Y₆Zn₃Si₂Ge (C2/m) | WC | mean density of states in a window of roughly ±0.4 eV centred on EF: 0.554 states/eV per atom
AgGaTe2 (I-42d), In substituting for Ag, 1 in 8 | HSE06 (remark: doubtful: it includes the strain energy of another functional's geometry) | substitution energy E_sub: 1.65 eV